First-principles data

Formula & Symmetry & Case & Functional & Remark & Defect formation energy [eV] \\
\hline
Ge10Si5C & No. 1 & V_Ge^0 defect (site 4 of 10), 32-atom cell, from the pure elements & r2SCAN+SOC & doubtful: it includes the strain energy of another functional's geometry & 2.20 \\
KNa2NiO2 & I4/mmm & neutral Ni vacancy, 30-atom cell, from the pure elements & r2SCAN+rVV10 & doubtful: the cells may be in different spin or electronic states, so their differences needn't come from the stated change & 0.31 \\
MgZn7O8 & No. 8 & V_O^0 defect (site 8 of 8), 32-atom cell, from the pure elements & mBEEF & doubtful: it includes the strain energy of another functional's geometry & 4.20 \\
Li2WF6 & No. 162 & V_F^0 defect, 27-atom cell, from the pure elements & DFT-r2SCAN & - & 6.00 \\